| Crystal | Space group | Theory | Energy separation ΔE to the next valence band [eV] |
|---|---|---|---|
| Be1 H4 Mg1 | I4$_{1}$/amd, No. 141 | r2SCAN meta-GGA | 0.00 |
| Ba2 Br1 N1 | R3m, No. 160 | r2SCAN+rVV10 | 0.08 |
| C$_{16}$H$_{12}$Cl$_{2}$N$_{4}$Zn | P$\bar{1}$, No. 2 | r2SCAN+rVV10 | 0.00 |
| Ac1 Te2 Tl1 | R$\bar{3}$m, No. 166 | r2SCAN+rVV10 | 0.78 |
| Br5 Li1 Th1 | C2/c, No. 15 | r2SCAN+rVV10 | 0.00 |
| K3 La1 O9 Te2 | P6$_{3}$/mmc, No. 194 | r2SCAN meta-GGA | 0.00 |
| Pm2 Rb3 S6 Sm1 | C2/m, No. 12 | r2SCAN+rVV10 | 0.00 |
| VO2(IO3) | Cc | r2SCAN+rVV10 | 0.15 |
| C24H23NO5S | P1 | r2SCAN+rVV10 | 0.82 |
| magnesium oxide | P6$_{3}$/mmc, No. 194 | r2SCAN meta-GGA | 0.00 |
| cadmium pertechnetate | P$\bar{3}$m1, No. 164 | r2SCAN+rVV10 | 0.00 |
| Bi2 S2 Te1 | R$\bar{3}$m, No. 166 | r2SCAN+rVV10 | 0.09 |
| Cs2BiPaO6 | Fm-3m | r2SCAN meta-GGA | 0.00 |
| CaO | P63/mmc | r2SCAN meta-GGA | 0.00 |
| Ba1 Cu1 In1 S3 | Cmcm, No. 63 | r2SCAN meta-GGA | 0.01 |
| Ba2UO5 | C2/c | r2SCAN meta-GGA | 0.00 |
| Ac1 B3 O6 | Ibam, No. 72 | r2SCAN meta-GGA | 0.19 |
| Br1 Nd1 O3 Te1 | P4/nmm, No. 129 | r2SCAN+rVV10 | 0.00 |
| Cs2 Po4 Pt3 | Fmmm, No. 69 | r2SCAN+rVV10 | 0.43 |
| monoclinic calcium gallate | - | r2SCAN meta-GGA | 0.00 |
| C$_{28}$H$_{26}$N$_{4}$O$_{8}$ | P$\bar{1}$, No. 2 | r2SCAN+rVV10 | 0.15 |
| Li1 Mo4 Nd2 O16 Rb1 | C2/c, No. 15 | r2SCAN meta-GGA | 0.00 |
| As1 Br1 O8 P2 | C2/m, No. 12 | r2SCAN meta-GGA | 0.11 |
| Bi1 Ca2 K2 P1 | P4mm, No. 99 | r2SCAN+rVV10 | 0.00 |